Formula & Symmetry & Case & Theory & Result & measured \\
\hline
MnSiO$_{2}$(OH)$_{2}$ & No. 101 & - & PBE & density ρ 2.78 g/cm³; energy relative to competing phases 89 meV per atom; cohesive energy (E$_{coh}$) 4.89 eV atom⁻¹ & - \\
Cs$_{2}$CaPdF$_{6}$ & No. 139 & - & r²SCAN & density ρ 4.60 g/cm³; energy relative to competing phases 50 meV per atom; cohesive energy (E$_{coh}$) 4.17 eV atom⁻¹ & - \\
ZrIn$_{2}$ & No. 141 & - & r²SCAN & density ρ 8.02 g/cm³; energy relative to competing phases -21 meV per atom; cohesive energy (E$_{coh}$) 3.90 eV atom⁻¹; DOS at the Fermi level 0.32 per eV per atom & - \\
TiV$_{2}$B$_{4}$C & No. 194 & - & r²SCAN & density ρ 5.10 g/cm³; energy relative to competing phases 65 meV per atom; cohesive energy (E$_{coh}$) 6.61 eV atom⁻¹; DOS at the Fermi level 0.45 per eV per atom & - \\
Sc$_{6}$Rh$_{8}$Pt$_{8}$Si$_{7}$ & No. 225 & - & r²SCAN & density ρ 10.79 g/cm³; energy relative to competing phases 113 meV per atom; cohesive energy (E$_{coh}$) 6.05 eV atom⁻¹; DOS at the Fermi level 0.47 per eV per atom & - \\
Os$_{6}$GaB$_{3}$ & No. 187 & no spin & r²SCAN & density ρ 17.45 g/cm³; cohesive energy (E$_{coh}$) 7.16 eV atom⁻¹; DOS at the Fermi level 0.26 per eV per atom & - \\
NpOsPt & No. 8 & - & PBE & density ρ 18.71 g/cm³; energy relative to competing phases 60 meV per atom; cohesive energy (E$_{coh}$) 6.63 eV atom⁻¹; DOS at the Fermi level 2.32 per eV per atom & - \\
Co$_{2}$B$_{2}$O$_{5}$ & No. 2 & - & r²SCAN+U+rVV10 & density ρ 4.20 g/cm³; energy relative to competing phases 29 meV per atom & - \\
Rh2Ge3S3 & R-3 & - & r²SCAN & density ρ 5.96 g/cm³; energy relative to competing phases 105 meV per atom; cohesive energy (E$_{coh}$) 4.43 eV atom⁻¹; DOS at the Fermi level 0.03 per eV per atom & RhGe1.5S1.5 (alloy, skutterudite-type, ordered anions, R-3): density 6.09 g/cm³ (298 K, X-ray density) \\
Na2Fe5O8 & C2 & - & r²SCAN & density ρ 3.74 g/cm³; energy relative to competing phases 107 meV per atom; cohesive energy (E$_{coh}$) 4.83 eV atom⁻¹ & - \\
Eu2AlGe2 & P4/mbm & - & r²SCAN & density ρ 6.74 g/cm³; energy relative to competing phases 72 meV per atom; cohesive energy (E$_{coh}$) 3.78 eV atom⁻¹; DOS at the Fermi level 0.88 per eV per atom & - \\
Li$_{3}$V$_{5}$O$_{8}$ & No. 166 & - & r²SCAN+U & density ρ 4.56 g/cm³; energy relative to competing phases 0 meV per atom & - \\
FrCs$_{2}$AgAt$_{4}$ & No. 8 & - & r²SCAN & density ρ 5.76 g/cm³; energy relative to competing phases 40 meV per atom & - \\
Ce3InN & Pm-3m & - & PBE & density ρ 7.59 g/cm³; energy relative to competing phases -86 meV per atom; cohesive energy (E$_{coh}$) 4.96 eV atom⁻¹; DOS at the Fermi level 1.12 per eV per atom & - \\
BaHgGeS$_{4}$ & No. 40 & - & PBE & density ρ 4.60 g/cm³; energy relative to competing phases -17 meV per atom; cohesive energy (E$_{coh}$) 3.46 eV atom⁻¹ & - \\
Tl$_{2}$MnSnSe$_{4}$ & No. 121 & - & r²SCAN+rVV10 & density ρ 6.85 g/cm³; energy relative to competing phases -6 meV per atom; cohesive energy (E$_{coh}$) 3.41 eV atom⁻¹ & - \\
Li$_{2}$(OH)Cl & No. 99 & - & r²SCAN+D4 & density ρ 1.94 g/cm³; energy relative to competing phases 7 meV per atom & - \\
Heusler Rh$_{2}$MnSn & No. 225 & - & PBE & density ρ 10.12 g/cm³; energy relative to competing phases 11 meV per atom; cohesive energy (E$_{coh}$) 5.03 eV atom⁻¹; DOS at the Fermi level 0.49 per eV per atom & - \\
Mg4CoNi3Si4 & P-42m & - & r²SCAN & density ρ 4.14 g/cm³; energy relative to competing phases 43 meV per atom; cohesive energy (E$_{coh}$) 4.05 eV atom⁻¹; DOS at the Fermi level 0.41 per eV per atom & - \\
Mn2Rh4Se3S5 & Pm & - & r²SCAN & density ρ 6.01 g/cm³; energy relative to competing phases 53 meV per atom; cohesive energy (E$_{coh}$) 4.29 eV atom⁻¹ & - \\
La$_{2}$Au$_{2}$Cd & No. 127 & - & r²SCAN & density ρ 9.77 g/cm³; energy relative to competing phases -5 meV per atom; cohesive energy (E$_{coh}$) 3.96 eV atom⁻¹; DOS at the Fermi level 0.81 per eV per atom & - \\
Se & No. 148 & - & r²SCAN+D3 & density ρ 4.79 g/cm³; energy relative to competing phases 25 meV per atom & density 4.71 g/cm³ (rhombohedral Se6 (cyclohexaselenium), 293 K, X-ray density, X-ray diffraction) \\
CsV$_{2}$HSe$_{2}$ & No. 123 & - & r²SCAN+rVV10 & density ρ 5.24 g/cm³; energy relative to competing phases -90 meV per atom; cohesive energy (E$_{coh}$) 4.09 eV atom⁻¹ & - \\
Er$_{2}$Ir$_{6}$B & No. 225 & - & PBE & density ρ 17.98 g/cm³; energy relative to competing phases -51 meV per atom; DOS at the Fermi level 0.44 per eV per atom & - \\